Computed values

According to r2SCAN+rVV10, a surface Al atom (bonded to 6 Al, and to 2 O of the adsorbate; 0.4 Å above the adsorbate-free surface's top heavy atom) beside reacted H2O2 (split into H2O (on Al) and O (on Al)) on clean Al(111) surface (adsorption density 0.91 nm⁻²) (remark: other products may be lower) has a shortest bond length Al-Al of 2.78 Å, a longest bond length Al-Al of 3.00 Å, a shortest bond length Al-O (to the adsorbate) of 1.85 Å and a longest bond length Al-O (to the adsorbate) of 2.04 Å.